Crystal & Symmetry & System & Method & Theoretical direct band gap [eV] \\
\hline
BaSrZr$_2$O$_6$ & Amm2, orthorhombic & (100) biaxial strain, ε$_∥$ = +2%, ε$_⊥$ = 0 & HSE06@PBE & 5.541 \\
Ca2PbO3 & P-3m1 & - & v2-sregTM & 2.236 \\
RbKZnSe & F$\bar{4}$3m, cubic & lattice fixed to that of RbKZnTe & MS-B86bl & 1.866 \\
Cu$_3$NbS$_4$ & I$\bar{4}$2m, tetragonal & - & r2SCAN & 0.650 \\